Calculated properties

[r²SCAN on HSE06 geometries] rock-salt MgO, vacancy–vacancy defect pair (v_O–v_O), charge +1, spin 1/2, about D2h symmetry, nucleus: Mg with 5 O at 2.05 to 2.10 Å, 3.09 Å from the atom with the most spin, mean of 4 alike: C_Q(²⁵Mg) = 4.36 MHz, spin-up minus spin-down electron count in the atom's Voronoi cell = 0.076 electrons